DFT results

Crystal	Space group	System	Method	Remark	Substitution energy [eV]
monoclinic Sn2GeS2Se4	C2/m	Bi incorporated on the Sn sublattice (Bi_Sn), 1 out of 6	r²SCAN+D3(BJ)-ATM	-	1.27
tetragonal Mg2NbRh4In	P4/mmm	Ga incorporated on the In sublattice (Ga_In), 1 out of 4	SG4	-	-0.46
rhombohedral Al4Zr2C5	R-3m	La incorporated on the Zr sublattice (La_Zr), 1 out of 8	DFT-PBEsol	-	3.71
rhombohedral TiSiC2	R3m	Hf incorporated on the Ti sublattice (Hf_Ti) (site 2 of 2), 1 out of 8	optB86b-vdW	doubtful: it includes the strain energy of another functional's geometry	0.10
Mg3Zn4Se7	R3m	Bi substituting for Se (site 7 of 7), 1 in 21	DFT-r2SCAN	-	4.09
Zr3AlN2	P63/mmc	C substituting for N, 1 in 12	AM05	doubtful: it includes the strain energy of another functional's geometry	2.15
tetragonal Pd5InGe	P4/mmm	Cu incorporated on the Pd sublattice (Cu_Pd) (12-fold site), 1 out of 20	DFT-r2SCAN	-	0.37
tetragonal Pd6CuBi	P4/mmm	Sb incorporated on the Bi sublattice (Sb_Bi), 1 out of 4	PET-OMat-S (machine-learned potential)	-	-0.63
delta-AuSn	P6_3/mmc	Sc incorporated on the Au sublattice (Sc_Au), 1 out of 16	DFT-PBEsol	doubtful	-0.27
rhombohedral RbMg4Sb3	R-3m	In incorporated on the Mg sublattice (In_Mg) (4-fold site), 1 out of 16	DFT-r2SCAN	-	1.26
Zr2PS2	R-3m	N substituting for S, 1 in 14	MACE-MPA-0 (machine-learned potential)	doubtful: it includes the strain energy of another functional's geometry	1.20
B8 AlP	-	S incorporated on the P sublattice (S_P), 1 out of 24	r²SCAN+D3(BJ)	-	-1.41
hexagonal SrNiCuSi	P-6m2	Ag incorporated on the Cu sublattice (Ag_Cu), 1 out of 8	PET-OMAD-S (machine-learned potential)	-	0.55
monoclinic In3GaS4Te2	Cm	N incorporated on the S sublattice (N_S) (site 4 of 4), 1 out of 12	DFT-r2SCAN	-	3.07
tetragonal LaMn2BSi2	P4/mmm	Ga incorporated on the Si sublattice (Ga_Si), 1 out of 8	DFT-PBEsol	-	0.43
trigonal PtCu2Zn3	P-3m1	Hg incorporated on the Zn sublattice (Hg_Zn) (next to 7 Cu, 1 Pt and 6 Zn), 1 out of 18	DFT-PBEsol	-	0.65
Ag4TeO4S	P213	Au substituting for Ag (6-fold site), 1 in 16	DFT-r2SCAN	-	0.37
monoclinic Ba2LaNbO6	C2/m	Ag incorporated on the Nb sublattice (Ag_Nb), 1 out of 4	SG4	doubtful: it includes the strain energy of another functional's geometry	10.80
triclinic In4GaP2As3	P1	N incorporated on the P sublattice (N_P) (next to 1 Ga and 3 In), 1 out of 6	mBEEF	doubtful: it includes the strain energy of another functional's geometry	1.34
orthorhombic Ca2IrRhGe4	Amm2	Al incorporated on the Ge sublattice (Al_Ge) (next to 1 Ge, 2 Ir and 1 Rh), 1 out of 16	r²SCAN+SOC	-	-0.48
rhombohedral Ga3Al5P2As6	R3m	Be incorporated on the Al sublattice (Be_Al) (site 4 of 5), 1 out of 15	DFT-PBEsol	-	1.08
monoclinic AgNCO	P2_1/m	Br incorporated on the C sublattice (Br_C), 1 out of 8	rVV10	-	4.48
hexagonal Hf2S	P6_3/mmc	vanadium incorporated on the Hf sublattice, 1 out of 16	DFT-r2SCAN	-	1.11
B2 CoAl	-	Cu incorporated on the Co sublattice (Cu_Co), 1 out of 16	AM05	doubtful: it includes the strain energy of another functional's geometry	1.08
Pd8AuZn2	Immm	Al substituting for Zn, 1 in 6	DFT-r2SCAN	-	-1.45
AgAlO2	Pna21	Co substituting for Al, 1 in 8	DFT-HSE06	-	4.94
tetragonal Al3P2As	P-4m2	Pb incorporated on the Al sublattice (Pb_Al) (site 4 of 4), 1 out of 24	optB88-vdW	doubtful: it includes the strain energy of another functional's geometry	2.44
LaNbO4	I41/a	Ru substituting for Nb, 1 in 8	PET-OMat-S (machine-learned potential)	-	7.04
tetragonal La2CoPdC	P4/mmm	Cd incorporated on the Pd sublattice (Cd_Pd), 1 out of 6	AM05	doubtful: it includes the strain energy of another functional's geometry	0.70
Ba2IrO4	I4/mmm	Cd substituting for Ir, 1 in 5	DFT-r2SCAN	-	-1.36
monoclinic CaRuZn	C2/m	Hf incorporated on the Ca sublattice (Hf_Ca), 1 out of 12	r²SCAN+SOC	doubtful: it includes the strain energy of another functional's geometry	-0.02
orthorhombic MgScPt4Si2	Amm2	Au incorporated on the Pt sublattice (Au_Pt) (site 2 of 2), 1 out of 12	DFT-PBEsol	-	0.87